* hexagonal Ga6LaY2 (space group P6/mmm, no. 191): r2SCAN dip position in the reflection spectrum 490 nm, reflectance at the dip 42 %
* tetragonal KO5S2Ti2Y2 (space group P4/mmm, no. 123): r2SCAN dip position in the reflection spectrum 660 nm, reflectance at the dip 8 %
* cubic La6Pt13Zn4 (space group Im-3m, no. 229): r2SCAN dip position in the reflection spectrum 420 nm, reflectance at the dip 42 %
* tetragonal Au3Ga4InSr2 (space group P-4m2, no. 115): r2SCAN dip position in the reflection spectrum 670 nm, reflectance at the dip 57 %
* orthorhombic RhS3Y4 (space group Cmmm, no. 65): r2SCAN dip position in the reflection spectrum 670 nm, reflectance at the dip 25 %
* orthorhombic PTeZr (space group Immm, no. 71): r2SCAN dip position in the reflection spectrum 540 nm, reflectance at the dip 39 %
* B2 PdZr (space group Pm-3m, no. 221): r2SCAN dip position in the reflection spectrum 460 nm, reflectance at the dip 22 %
* monoclinic AsSbSc4Te2 (space group P2/m, no. 10): r2SCAN dip position in the reflection spectrum 480 nm, reflectance at the dip 32 %
* SbP2 (space group C2/m): r2SCAN+rVV10 dip position in the reflection spectrum 520 nm, reflectance at the dip 34 %
* rhombohedral Ag2AuMg4Pd (space group R-3m, no. 166): r2SCAN dip position in the reflection spectrum 570 nm, reflectance at the dip 69 %
* half-Heusler MnPtSn: r2SCAN dip position in the reflection spectrum 600 nm, reflectance at the dip 22 %
* orthorhombic InNi6Zn5 (space group Immm, no. 71): r2SCAN dip position in the reflection spectrum 400 nm, reflectance at the dip 30 %
* rhombohedral Au4GaMgSc2 (space group R-3m, no. 166): r2SCAN dip position in the reflection spectrum 470 nm, reflectance at the dip 43 %
* hexagonal AlCu2Y (space group P63/mmc, no. 194): r2SCAN dip position in the reflection spectrum 420 nm, reflectance at the dip 36 %
* orthorhombic BaGaIn2 (space group Amm2, no. 38): r2SCAN dip position in the reflection spectrum 720 nm, reflectance at the dip 59 %
* hexagonal Co3LaNi2 (space group P6/mmm, no. 191): r2SCAN dip position in the reflection spectrum 500 nm, reflectance at the dip 52 %